[PBE] ZrTiCoSi2 [I-4m2]: calculated band gap Eg = 0.00 eV
[PBE] MoSn3S8 [R-3m], Sb substituting for S (next to 3 Sn), 1 in 16: lattice parameter a = 7.502 Å, cell length c = 18.75 Å, ⟨dNN⟩ (dopant site, 3-fold coordination) = 2.580 Å, ΔV/V (per-atom volumes) = 5.569 %
[PBEsol] LiZn3 [P63/mmc]: formation energy = -0.16 eV atom⁻¹
[HSE06@PBE] BiAlO3 [C2/m]: calculated band gap Eg = 2.41 eV